Computed values

Task: estimate the r2SCAN result for an In atom (neighbours O at 2.08, 2.12, 2.15 and 2.16 Å; nearest metal Zn at 3.12 Å; 2.91 Å from the defect) with the most spin in its sphere at an O vacancy holding one H (charge 0; as H on metal; the missing O was bonded to 3 In; nearest metals In at 2.0 Å, In at 2.2 Å, In at 2.3 Å, Zn at 3.1 Å and In at 3.1 Å) in amorphous InGaZnO4 (remark: a learned potential made the glass; the structure isn't a minimum in HSE06; it may ionize in a larger cell; this form is never the stable one in HSE06).
Answer: net s spin on the atom (in its PAW sphere) 0.079 electrons, net p spin on the atom (in its PAW sphere) 0.063 electrons and net d spin on the atom (in its PAW sphere) 0.008 electrons